Simulation summary

crystal  space group  case  functional  remark  result
metal-insulator-metal stack (amorphous SiO2, W(110) electrodes, O excess of 1.8 atoms/nm²)  -  O atom (bonded to 2 Si at 1.62 to 1.65 Å with an angle of 141°; 1.9 Å from the defect's centre; 3.3 Å into the amorphous SiO2 from the electrode's outer plane) at an O vacancy (1.7 Å into the amorphous SiO2 from the electrode's outer plane) in a stack  PBEsol ΔSCF on r2SCAN geometries  atoms' shifts narrowly missed their lab check; one small model of the interface; the stack has a lower, rebuilt form  O 1s chemical shift relative to the same atom in the absence of the defect -0.69 eV; O 1s core-level shift in the initial-state approximation, with respect to the same atom in the absence of the defect -0.17 eV; core-hole screening contribution to the O 1s shift with respect to the same atom in the absence of the defect -0.52 eV
monoclinic HfO2  P21/c  S on O's site next to Ti on Hf's site, charge +2, on the O site with 3 Hf at 2.04 to 2.14 Å, atom: O with 1 S at 1.68 Å, 1 Ti at 2.19 Å and 2 Hf at 2.22 to 2.26 Å, 1.7 Å from the defect  PBEsol ΔSCF on r2SCAN geometries  such values missed their lab check  O 1s XPS chemical shift vs. the equivalent site in the defect-free crystal 2.29 eV; O 1s binding energy minus its site-averaged value in the defect-free lattice 2.06 eV
amorphous In-Ga-Zn oxide (In:Ga:Zn = 3:2:1)  -  O atom (of a hydroxyl; neighbours Ga at 1.91 Å (which has 4 O), In at 2.34 Å (6 O); H at 0.972 Å; 0.97 Å from the defect) at an O vacancy holding two H (charge +2; as one H on metal and a hydroxyl; the missing O was bonded to 2 In and 1 Ga; nearest metals In at 2.0 Å, In at 2.1 Å, Ga at 2.8 Å, Ga at 3.0 Å and Ga at 3.4 Å)  r2SCAN ΔSCF  a learned potential made the glass; without the cell's charged background, about 0.2 eV higher per unit of positive charge  XPS chemical shift ΔE_b of the O 1s level relative to its mean in the defect-free film 1.99 eV
slab of GaN with SiO2-covered polar faces  -  O atom (bonded to 1 Si at 1.58 Å and 1 Ga at 1.85 Å with an angle of 115°; 2.6 Å from the defect's centre; 1.4 Å into the amorphous SiO2 from the interface at the N face (000-1) of GaN) at an O vacancy (charge 0; 1.7 Å into the amorphous SiO2 from the interface at the N face (000-1) of GaN) in a stack  PBEsol ΔSCF on HSE06 geometries  atoms' shifts narrowly missed their lab check; one small model of the interface  core-level shift (CLS) of O 1s from its mean binding energy inside the pristine (defect-free) amorphous SiO2 -1.56 eV; initial-state O 1s CLS vs. the mean line of the defect-free a-SiO2 interior -0.57 eV; final-state contribution to the O 1s core-level shift relative to the mean line inside defect-free amorphous SiO2 -0.99 eV
zinc-blende ZnS(110) with mixed molecular and dissociated H2S, one per top Zn, one third as SH and H  -  O atom (bonded to Mo; accepting an H bond from S; one of 2 alike) of intact adsorbed MoO2Cl2, adsorption density 0.82 nm⁻²  r2SCAN ΔSCF on r2SCAN+rVV10 geometries  not checked against measurements; the surface is metastable, as it has a lower form; less sure, as electrons probably drifted into a level that the hole pulls down  O 1s core-level shift (CLS) from the line of O bound to Mo in gas-phase MoO2Cl2 -2.53 eV; final-state component ΔE_final of the O 1s shift from O bonded to Mo in MoO2Cl2 gas -1.65 eV
amorphous Ga-Zn oxide (Ga:Zn = 1:1)  -  O atom (neighbours Ga at 1.87 Å (which has 4 O), Ga at 1.89 Å (4 O), Ga at 1.91 Å (3 O); 2.98 Å from the defect) at an O vacancy (charge 0; the missing O was bonded to 1 Ga and 2 Zn; nearest metals Ga at 1.4 Å, Zn at 1.5 Å, Zn at 1.8 Å, Ga at 3.3 Å and Ga at 3.4 Å)  LAK ΔSCF on r2SCAN geometries  not checked against measurements; a learned potential made the glass  XPS chemical shift ΔE_b of the O 1s level relative to its mean in the defect-free film 0.48 eV
amorphous indium gallium zinc oxide with an atomic ratio of In:Ga:Zn = 3:1:1  -  O atom (neighbours Ga at 1.89 Å (which has 4 O), Zn at 2.08 Å (4 O), In at 2.15 Å (5 O), In at 2.18 Å (6 O); 2.64 Å from the defect) at an O vacancy holding one H (charge +1; as H on metal; the missing O was bonded to 2 In and 2 Zn; nearest metals Zn at 1.7 Å, Zn at 1.8 Å, In at 2.5 Å, In at 2.7 Å and Zn at 3.6 Å)  r2SCAN ΔSCF  not checked against measurements; a learned potential made the glass; without the cell's charged background, about 0.2 eV higher per unit of positive charge  XPS chemical shift ΔE_b of the O 1s level relative to its mean in the defect-free film 0.66 eV
monoclinic HfO2(001) on amorphous SiO2  -  O atom (bonded to 2 Si at 1.63 Å and 1 Hf at 2.79 Å; 4.2 Å from the defect's centre; 1.7 Å into the amorphous SiO2 from the interface) at an O vacancy (charge +2; 0.6 Å into the amorphous SiO2 from the interface) in a stack  r2SCAN ΔSCF on HSE06 geometries  atoms' shifts narrowly missed their lab check; one small model of the interface; includes this model's interface dipole  O 1s CLS vs. the average BE in the defect-free m-HfO2 interior 2.42 eV
amorphous indium gallium zinc oxide with an atomic ratio of In:Ga:Zn = 2:1:3  -  O atom (neighbours Ga at 1.83 Å (which has 4 O), Zn at 1.91 Å (4 O), In at 2.08 Å (5 O)), defect-free, melt-quenched sample 3  LAK ΔSCF on r2SCAN geometries  not checked against measurements; a learned potential made the glass  XPS chemical shift ΔE_b of the O 1s level relative to its mean in the defect-free film 0.00 eV
a-ZrO2 on a-Al2O3  -  O atom (bonded to 1 Al at 1.76 Å and 2 Zr at 2.04 to 2.24 Å; 2.0 Å from the defect's centre; 0.6 Å into the amorphous Al2O3 from the interface) at an O vacancy (charge +2; 2.0 Å into the amorphous Al2O3 from the interface) in a stack  r2SCAN ΔSCF on HSE06 geometries  atoms' shifts narrowly missed their lab check; one small model of the interface; includes a wider rearrangement of the stack  O 1s chemical shift relative to the same atom in the absence of the defect 0.12 eV
a-HfO2 on a-InGa3Zn2O8  -  O atom (bonded to 1 Ga at 1.79 Å and 2 Zn at 1.93 to 1.94 Å; 2.5 Å from the defect's centre; 0.5 Å into the amorphous InGa3Zn2O8 from the interface) at an O vacancy with added 2 F (charge 0; 2.4 Å into the amorphous InGa3Zn2O8 from the interface) in a stack  PBEsol ΔSCF on HSE06 geometries  atoms' shifts narrowly missed their lab check; one small model of the interface  core-level shift (CLS) of O 1s from its mean binding energy inside the pristine (defect-free) amorphous InGa3Zn2O8 -0.48 eV; initial-state O 1s CLS vs. the mean line of the defect-free a-InGa3Zn2O8 interior -0.60 eV; final-state contribution to the O 1s core-level shift relative to the mean line inside defect-free amorphous InGa3Zn2O8 0.12 eV
amorphous Ga-Zn-O with Ga:Zn = 1:2  -  hydroxyl's O at interstitial H (charge -1; with two electrons trapped on metals)  LAK ΔSCF on r2SCAN geometries  a learned potential made the glass; without the cell's charged background, about 0.2 eV higher per unit of positive charge; some sites may ionize in a larger cell; some sites aren't minima in HSE06; most sites include a lasting rearrangement of the glass; most sites are probably less stable than at charge +1  mean O 1s core-level binding-energy shift over the 6 sites bonded to 2 Zn (relative to the O mean in the defect-free film) 0.59 eV; mean O 1s core-level binding-energy shift over the 8 sites bonded to 3 Zn (relative to the O mean in the defect-free film) 1.07 eV